First-principles data

r²SCAN run on Fe4Co3Pd [I4/mmm], (100) surface, 5.8 Å film finished: workfunction = 4.80 eV
PBEsol run on Ta3TiC4(100) surface [I4/mmm, no. 139], t_film = 8.8 Å finished: workfunction = 3.65 eV